Calculated properties

At the r²SCAN+rVV10 level, Rb4La3SbS8 (space group R-3m) shows an average partial charge on rubidium by Bader partitioning of 0.80 e, an average partial charge on lanthanum by Bader partitioning of 1.91 e, an average partial charge on antimony by Bader partitioning of 1.29 e and an average partial charge on sulfur by Bader partitioning of -1.28 e.